First-principles data

[r2SCAN+rVV10] C₁₂H₁₂Cl₄Cu₂N₆ (C2/c): mean Bader charge (Cu) = 1.04 e, mean Bader charge (C) = 0.38 e, mean Bader charge (N) = -1.16 e, mean Bader charge (H) = 0.24 e, mean Bader charge (Cl) = -0.65 e
[r²SCAN] CrCo3P4 (Pm): mean Bader charge (Cr) = 0.88 e, mean Bader charge (Co) = 0.23 e, mean Bader charge (P) = -0.39 e
[r²SCAN] La3 Rh1 Si3 (C2/m): mean Bader charge (La) = 1.25 e, mean Bader charge (Rh) = -1.13 e, mean Bader charge (Si) = -0.87 e
[r²SCAN] Ga4 Lu1 Ni1 (Cmcm): mean Bader charge (Lu) = 1.59 e, mean Bader charge (Ni) = -0.78 e, mean Bader charge (Ga) = -0.20 e
[r²SCAN] Ag2 Ca1 F8 (P4/mcc): mean Bader charge (Ag) = 1.55 e, mean Bader charge (Ca) = 1.72 e, mean Bader charge (F) = -0.60 e
[r2SCAN+rVV10] Ba2ZnAsP (Pmmn): mean Bader charge (Ba) = 1.32 e, mean Bader charge (Zn) = 0.34 e, mean Bader charge (As) = -1.55 e, mean Bader charge (P) = -1.44 e
[r2SCAN+rVV10] Br5 Hg1 Pt1 (C2/c): mean Bader charge (Hg) = 0.74 e, mean Bader charge (Pt) = 0.54 e, mean Bader charge (Br) = -0.26 e
[r2SCAN+U] Cl6 Fr2 U1 (P3̄m1): mean Bader charge (Fr) = 0.90 e, mean Bader charge (U) = 2.43 e, mean Bader charge (Cl) = -0.70 e
[r2SCAN+U] Mg1 O4 Ti2 (Imma): mean Bader charge (Mg) = 1.76 e, mean Bader charge (Ti) = 2.02 e, mean Bader charge (O) = -1.45 e
[r²SCAN] Au1 Mg8 Zn2 (Immm): mean Bader charge (Mg) = 1.41 e, mean Bader charge (Au) = -4.36 e, mean Bader charge (Zn) = -3.46 e
[r²SCAN] Mg4 Pd2 Sr1 (P4₂/mnm): mean Bader charge (Sr) = 1.36 e, mean Bader charge (Mg) = 1.29 e, mean Bader charge (Pd) = -3.27 e
[r2SCAN+rVV10] Br2 Cl2 Rb2 Sn1 (I4/mmm): mean Bader charge (Rb) = 0.88 e, mean Bader charge (Sn) = 1.27 e, mean Bader charge (Br) = -0.76 e, mean Bader charge (Cl) = -0.75 e
[r²SCAN] Cd2 Li4 Pd1 Rh1 (P4̄m2): mean Bader charge (Li) = 0.85 e, mean Bader charge (Rh) = -1.39 e, mean Bader charge (Pd) = -1.23 e, mean Bader charge (Cd) = -0.40 e
[r²SCAN] Ge2 Ni2 Sr1 (I4/mmm): mean Bader charge (Sr) = 1.39 e, mean Bader charge (Ni) = -0.29 e, mean Bader charge (Ge) = -0.41 e
[r²SCAN] Ca2Pd2Al3 (C2/m): mean Bader charge (Ca) = 1.36 e, mean Bader charge (Pd) = -2.70 e, mean Bader charge (Al) = 0.89 e
[r²SCAN] Ba1 Be1 Np1 S4 (P2₁/m): mean Bader charge (Ba) = 1.53 e, mean Bader charge (Be) = 1.67 e, mean Bader charge (Np) = 2.08 e, mean Bader charge (S) = -1.32 e